Simulation summary

Crystal  System  Method  Wiberg bond order from W to oxo  Lowest Wiberg bond order from W to hydroxide  Highest Wiberg bond order from W to hydroxide
aqueous [WO(OH)5]²⁻  octahedral, doublet  ωB97M-V/SMD//B3LYP-D4 with no outer waters  1.58  0.45  0.61